| formula | symmetry | case | functional | result | lab value |
|---|---|---|---|---|---|
| HgZnS2 | R3m | Sb substituting for Zn, 1 in 7 | PET-OMat-S (machine-learned potential) | substitution energy E_sub 1.96 eV | - |
| RuNiAl3 | I4mm | (100) surface, 7.6 Å film | SevenNet-l3i5 (machine-learned potential) | E_surf 2.07 J/m² | - |
| Sn2GeSeTe2 | P3m1, #156 | - | PBEsol | V/N 27.7 Å^3/atom | - |
| NbTaN | P3m1, #156 | - | LDA | density of states within about 0.4 eV of the Fermi energy 0.421 states/eV per atom | - |
| rock-salt ZnO | Fm-3m, #225 | (110) surface plane, thickness t = 15.1 Å | r2SCAN | electron affinity χ 4.70 eV | ZnO (hexagonal, P63mc): electron affinity = 4.57 eV |
| NbTaHfC3 | Imm2, #44 | - | PBEsol | density of states within about 0.2 eV of the Fermi energy 0.293 states/eV per atom | - |
| B2 FeTi | - | (110) surface plane, thickness t = 16.5 Å | EAM (force field) | E_surf 1.79 J/m² | - |
| FeNi3 | Pmmn, #59 | (100) surface plane, thickness t = 4.1 Å | EAM (force field) | E_surf 1.57 J/m² | - |
| CaHgF4 | Cmmm | (010) surface, 11.1 Å film | HSE06@PBE | calculated E_gap 3.82 eV | - |
| Ti2Zr2HfN5 | Immm, #71 | - | RPBE | density of states within about 0.4 eV of the Fermi energy 0.426 states/eV per atom; E_mix (ref. HfZr4N5 and HfTi4N5, both Immm) 30.07 meV/atom | - |
| Sc4Ir7Si6 | Im-3m | neutral Si vacancy, 34-atom cell, from the pure elements | PBEsol | formation energy E_f 3.86 eV | - |
| vulcanite (CuTe) | - | ultrathin sheet, 4-layer slab | PBE+D3(BJ) | density of states within about 0.2 eV of the Fermi energy 0.378 states/eV per atom | - |